First-principles data

Compound	Symmetry	System	Method	Remark	Fermi contact hyperfine parameter a of ¹¹⁵In [MHz]	b(¹¹⁵In) (A∥ = a + 2b) [MHz]
bixbyite In2O3	Ia-3	Ca on In's site, charge +1, spin 1, on the In site with 6 O at a mean 2.18 Å, about Ci symmetry, nucleus: In with 6 O at 2.14 to 2.20 Å, 2.15 Å from the atom with the most spin, mean of 2 alike	HSE06	a lower, rearranged state exists; the isotropic part lacks core polarization	-77.8	-1.97